Computed values

willemite-II Si3N4 [No. 220] | PET-OMat-S (machine-learned potential) | energy per atom referenced to the P31c structure 98.83 meV/atom
β-Sn3N4 | PBE+D3 (remark: doubtful: it includes the strain energy of another functional's geometry) | energy per atom referenced to the P31c structure -5.78 meV/atom
beta-Ge3N4 [No. 176] | PBEsol (remark: doubtful: it includes the strain energy of another functional's geometry) | energy per atom referenced to the P31c structure 1.93 meV/atom